Calculated properties

ring-opening reaction of cyclo[CCHCHCHCH]* to adsorbed CHCHCHCCH over Ru(10-11) | RPBE//rev-vdW-DF2 | activation barrier from the adsorbed reactant: 0.47 eV
elementary step HCOOH* → HCOO* + H* on CH2CHCH2-covered Mo(110) with 2.7 preadsorbed CH2CHCH2 per nm², slab cell with a surface area of 1.12 nm² | r2SCAN+rVV10//rev-vdW-DF2 (remark: the same calculation in rev-vdW-DF2 missed its lab check on clean surfaces' barriers; the barrier may be too high, as the path starts above the reactants' lowest state) | activation barrier from the adsorbed reactant: 0.62 eV | reverse activation barrier from the separately adsorbed products: 2.26 eV | energy of the transition state less that on the clean surface, both relative to the gas: 0.42 eV
reaction Rh(hfac)(CO)* → Rh(hfac)* + CO* on Rh(111), hfac: hexafluoroacetylacetonate | r2SCAN+rVV10//rev-vdW-DF2 (remark: the same calculation in rev-vdW-DF2 missed its lab check; the slab's lower magnetic state isn't used) | activation barrier from the adsorbed reactant: 0.48 eV